Calculated properties

1. Ni$_2$GeSi (P2$_1$/m, monoclinic): r2SCAN mass density 7.18 g/cm^3, ΔE vs. competing phases 33 meV/atom, cohesive energy 4.83 eV per atom, density of states at the Fermi level 0.27 per eV per atom
2. ReMn$_3$C (Pm-3m, cubic): r2SCAN mass density 10.08 g/cm^3, cohesive energy 4.80 eV per atom, density of states at the Fermi level 0.159 per eV per atom
3. Mn$_2$GaC MAX phase (P6$_3$/mmc, hexagonal): r2SCAN mass density 7.05 g/cm^3, ΔE vs. competing phases -15 meV/atom, cohesive energy 4.40 eV per atom, density of states at the Fermi level 0.39 per eV per atom; vs observed: density = 6.96 g/cm³ (theoretical density from lattice parameters)
4. Sr$_2$S (P-3m1, trigonal), without spin polarization: r2SCAN mass density 3.08 g/cm^3, cohesive energy 3.78 eV per atom, density of states at the Fermi level 0.574 per eV per atom